Sc<sub>Hf</sub>-Cu<sub>i</sub> in monoclinic hafnium oxide (space group P2<sub>1</sub>/c, #14) (charge +2, atom: Sc with 7 O at 2.04 to 2.30 Å and 1 Cu at 2.55 Å, part of the defect) was studied in PBEsol ΔSCF on r2SCAN geometries (remark: such values missed their lab check, which had only other elements), where its core-level Sc 2p binding-energy shift (relative to Sc on Hf's site at charge -1) equals 0.57 eV.
Sc<sub>Hf</sub>-V<sub>O</sub> in HfZrO<sub>4</sub> (HZO) (space group Pc, #7) (polar orthorhombic phase, Hf and Zr in alternate (001) planes, charge -1, on the O site with 2 Hf at 2.13 to 2.25 Å and 2 Zr at 2.13 to 2.26 Å, atom: Sc with 6 O at 2.06 to 2.25 Å, part of the defect) was studied in r2SCAN ΔSCF (remark: such values missed their lab check, which had only other elements), where its core-level Sc 2p binding-energy shift (relative to Sc on Hf's site at charge -1) equals -1.01 eV, its initial-state part of the Sc 2p shift (relative to Sc on Hf's site at charge -1) equals -0.33 eV and its final-state (screening) part of the Sc 2p shift (relative to Sc on Hf's site at charge -1) equals -0.68 eV.